- Lu2Pd [I4/mmm]: r2SCAN+rVV10 site magnetic moment (max.) 0.20 μ_B, μ0M 0.00 T, absolute DOS spin polarization at EF 0.00 %, energy advantage of parallel spin alignment over the best alternative arrangement -6.8 meV per magnetic atom
- PaFeSn [No. 216]: DFT-r2SCAN site magnetic moment (max.) 1.74 μ_B, μ0M 0.18 T, absolute DOS spin polarization at EF 100 %, energy advantage of parallel spin alignment over the best alternative arrangement 6 meV per magnetic atom
- zirconium nickel tin [No. 62]: DFT-r2SCAN site magnetic moment (max.) 0.21 μ_B, μ0M 0.11 T, absolute DOS spin polarization at EF 21 %, energy advantage of parallel spin alignment over the best alternative arrangement 10 meV per magnetic atom
- Sr4La2Bi2Mg3NiTa4O24 [No. 2]: DFT-r2SCAN site magnetic moment (max.) 1.66 μ_B, μ0M 0.00 T, energy advantage of parallel spin alignment over the best alternative arrangement -13 meV per magnetic atom